With r²SCAN+D3(BJ), we obtain for AlB2N2P (space group P-6m2, #187) (remark: doubtful: it includes the strain energy of another functional's geometry) a formation energy from the elements of -0.27 eV per atom.

With PBEsol, we obtain for TiMoN2 (space group P-6) a formation energy from the elements of -1.13 eV per atom.

Calculations on B4ReZr (space group P-6m2, #187) with r²SCAN+rVV10 (remark: doubtful: it includes the strain energy of another functional's geometry) yield a formation energy from the elements of -0.37 eV per atom.

With PBE, we obtain for Ba2NbO6Sn (space group P4/mmm, #123) a formation energy from the elements of -2.51 eV per atom.

Calculations on Al2BiO6Sc (space group P2_1/c, #14) with PBEsol yield a formation energy from the elements of -2.53 eV per atom.

Calculations on a two-dimensional (2D) nanosheet of S3Se4TeZr4 with r²SCAN (remark: doubtful: it includes the strain energy of another functional's geometry) yield a formation energy from the elements of -1.59 eV per atom.

Calculations on aluminum tantalate (space group C2/c, #15) with PBE (remark: doubtful: it includes the strain energy of another functional's geometry) yield a formation energy from the elements of -2.86 eV per atom.

With MACE-MPA-0 (machine-learned potential), we obtain for Co7Fe (space group Cmm2, #35) a formation energy from the elements of 0.01 eV per atom.

Calculations on B2NP (space group P-4m2, #115) with PET-OMAD-S (machine-learned potential) yield a formation energy from the elements of -0.38 eV per atom.

Calculations on HgSnCO (space group R3m) with SevenNet-l3i5 (machine-learned potential) yield a formation energy from the elements of 0.11 eV per atom.

Calculations on Ba2HgMnS4 (space group P4/mmm, #123) with r²SCAN (remark: doubtful: it includes the strain energy of another functional's geometry) yield a formation energy from the elements of -1.49 eV per atom.

With MACE-MPA-0 (machine-learned potential), we obtain for CGa4 (space group P-43m, #215) (remark: doubtful: it includes the strain energy of another functional's geometry) a formation energy from the elements of 0.43 eV per atom.

Calculations on HgMg2S2Se (space group P3m1, #156) with vdW-DF yield a formation energy from the elements of -1.18 eV per atom.

With LDA, we obtain for AlGaInN3 (space group Cm, #8) (ordering with Cm symmetry, 57% of pairs unlike) (remark: doubtful: it includes the strain energy of another functional's geometry) a formation energy from the elements of -0.89 eV per atom.

With r²SCAN, we obtain for MoS4Ta (space group P-6m2, #187) (remark: doubtful: it includes the strain energy of another functional's geometry) a formation energy from the elements of -1.07 eV per atom.

Calculations on CN4Ti4V (space group Immm, #71) with PBE (remark: doubtful: it includes the strain energy of another functional's geometry) yield a formation energy from the elements of -1.45 eV per atom.

Calculations on BaCl2O2Zr (space group P4mm, #99) with PBEsol yield a formation energy from the elements of -2.70 eV per atom.

With PBEsol, we obtain for GeMoSi5W2 (space group I4mm, #107) a formation energy from the elements of -0.43 eV per atom.

With PBEsol, we obtain for Ge7Si4Sn3 (space group Cm, #8) a formation energy from the elements of 0.06 eV per atom.

With r²SCAN+rVV10, we obtain for GeSc2SeTe3 (space group Imm2, #44) (remark: doubtful: it includes the strain energy of another functional's geometry) a formation energy from the elements of -1.02 eV per atom.

With MACE-MPA-0 (machine-learned potential), we obtain for Ru2TaTi (space group Pmma, #51) a formation energy from the elements of -0.54 eV per atom.

With PBEsol, we obtain for ilmenite-type sodium niobate (space group R-3, #148) a formation energy from the elements of -2.58 eV per atom. As measured, NaNbO3 (Pbcm) has a formation enthalpy of -1315.9 kJ/mol, or -2.7277 eV/atom (298 K).

With PBEsol, we obtain for Ag2CuNbO4 (space group P-6m2) a formation energy from the elements of -0.99 eV per atom.

Calculations on NbPSe10Ta2 (space group Pmm2, #25) with PBEsol yield a formation energy from the elements of -0.20 eV per atom.